HSE06 (partly with r²SCAN force constants) + T-matrix and Boltzmann transport predicts that a platinum dopant on a gallium site (Pt(Ga)) in ZnInGaO₄ (R3m) (ordered model, q = 0, 1 unpaired electron(s), 1×10²⁰ cm⁻³ defects, direction-averaged) (remark: the same calculation in r2SCAN missed its lab check; leaves out scattering by the defect's spin or reorientation; the real, disordered material conducts heat much less well) has a lattice thermal conductivity κ_L at 200 K of 25.7 W/(m K), a lattice thermal conductivity κ_L at 400 K of 12.6 W/(m K) and a lattice thermal conductivity κ_L at 600 K of 8.55 W/(m K).